Simulation summary

Task: estimate the HSE result for tetragonal O4SbV (I41md, No. 109).
Answer: calculated E_gap (HOMO-LUMO) 1.704 eV and highest spin moment of any atom 1.641 Bohr magnetons

Q: What does SCAN+rVV10 give for a Ge dopant on an In site (next to 2 As and 2 P) in tetragonal AsIn3PSb (P-4m2, No. 115) (1/12 substitution)?
A: The calculated E_gap (HOMO-LUMO) is 0.000 eV.

Task: estimate the HSE result for monoclinic Pb3SeSn3Te5 (P2/m, No. 10).
Answer: calculated E_gap (HOMO-LUMO) 0.148 eV

Q: What does HSE give for a Be dopant on an In site in wolframite-type InO4V (P2/c, No. 13) (1/4 substitution)?
A: The calculated E_gap (HOMO-LUMO) is 1.976 eV, the cell spin magnetic moment is 1 Bohr magnetons and the highest spin moment of any atom is 0.717 Bohr magnetons.

Task: estimate the LDA result for a neutral Sn vacancy (next to 3 Si and 1 Sn) in monoclinic Si5Sn2 (C2/m, No. 12) (supercell size: 42 atoms).
Answer: calculated E_gap (HOMO-LUMO) 0.000 eV

Q: What does LDA give for a neutral N vacancy in RbC2N2I3 (Pmmn) (32-atom cell)?
A: The calculated E_gap (HOMO-LUMO) is 0.098 eV.

Q: What does GGA-PBEsol give for a Pt dopant on a Mo site in wolframite-type MoNiO4 (P2/c, No. 13) (1/4 substitution)?
A: The calculated E_gap (HOMO-LUMO) is 0.000 eV.

Task: estimate the GGA-PBEsol result for a neutral As-on-Ag antisite defect in trigonal ordered Sr0.5Ca0.5AgAs (P-3m1, No. 164) (supercell size: 24 atoms).
Answer: calculated E_gap (HOMO-LUMO) 0.022 eV

Task: estimate the HSE result for a Sn dopant on a Bi site (3-fold site) in triclinic Bi2STe2 (P-1, No. 2) (1/12 substitution).
Answer: calculated E_gap (HOMO-LUMO) 0.000 eV

Q: What does HSE give for a neutral He interstitial in LiCaUF8 (I-4) (33-atom cell)?
A: The calculated E_gap (HOMO-LUMO) is 3.439 eV, the cell spin magnetic moment is 3 Bohr magnetons and the highest spin moment of any atom is 0.863 Bohr magnetons.

Task: estimate the DD-r2SCANH result for a Lu dopant on a W site (6-fold site) in α-La2O9W2 (1/4 substitution).
Answer: calculated E_gap (HOMO-LUMO) 3.047 eV, cell spin magnetic moment 3 Bohr magnetons and highest spin moment of any atom 0.870 Bohr magnetons

Task: estimate the HSE06+D3(BJ) result for a Ga dopant on a Sn site (site 1 of 2) in trigonal PtS3Se3Sn2 (P3m1, No. 156) (with 12.5% gallium).
Answer: calculated E_gap (HOMO-LUMO) 0.000 eV

Task: estimate the HSE result for a Bi dopant on a S site (site 3 of 3) in rhombohedral ordered ZnS0.6Te0.4 (R3m, No. 160) (1/12 substitution).
Answer: calculated E_gap (HOMO-LUMO) 0.000 eV

Q: What does HSE give for a neutral As vacancy (site 1 of 2) in Ga4AsSb3 (Cm) (32-atom cell)?
A: The calculated E_gap (HOMO-LUMO) is 0.000 eV.

Task: estimate the PBEsol+D3(BJ) result for the neutral As self-interstitial in triclinic AsI5Pb4 (P-1, No. 2) (supercell size: 30 atoms).
Answer: calculated E_gap (HOMO-LUMO) 0.000 eV

Q: What does HSE give for a neutral Ge vacancy (site 3 of 4) in orthorhombic ordered Sn0.0625Si0.4375Ge0.5 (Amm2, No. 38) (supercell size: 32 atoms)?
A: The calculated E_gap (HOMO-LUMO) is 0.000 eV.

Task: estimate the r²SCAN result for an Y dopant on an In site in inverse perovskite InNTi3 (1/8 substitution).
Answer: calculated E_gap (HOMO-LUMO) 0.000 eV

Task: estimate the GGA-PBEsol result for a Si dopant on a Sb site (site 3 of 3) in trigonal Al5As3InSb3 (P3m1, No. 156) (1/9 substitution).
Answer: calculated E_gap (HOMO-LUMO) 0.000 eV

Q: What does HISS give for a Mo dopant on a Gd site (site 2 of 2) in cubic Gd2O3 (1/16 substitution)?
A: The calculated E_gap (HOMO-LUMO) is 3.146 eV, the cell spin magnetic moment is 108 Bohr magnetons and the highest spin moment of any atom is 6.926 Bohr magnetons.

Task: estimate the GGA-PBEsol result for C substituting for O (site 1 of 2) in ZnTa2O6 (P42/mnm) (4.17% C).
Answer: calculated E_gap (HOMO-LUMO) 0.448 eV

Task: estimate the DD-r2SCANH result for P substituting for S in BaAl2S2Se2 (Cccm) (1 in 8).
Answer: calculated E_gap (HOMO-LUMO) 2.292 eV, cell spin magnetic moment 1 Bohr magnetons and highest spin moment of any atom 0.341 Bohr magnetons

Task: estimate the r²SCAN result for trigonal Mo2Se2Te4V (P3m1, No. 156) (remark: doubtful: the moment doesn't fit the electron count, so bands are partly filled on this k-mesh).
Answer: calculated E_gap (HOMO-LUMO) 0.000 eV

Q: What does mBEEF give for Sb substituting for N (site 2 of 2) in In2NP (Pmm2) (1 in 6)?
A: The calculated E_gap (HOMO-LUMO) is 0.000 eV.

Q: What does HSE give for orthorhombic ordered HgSe0.25Te0.75 (Pmn21, No. 31)?
A: The calculated E_gap (HOMO-LUMO) is 0.046 eV.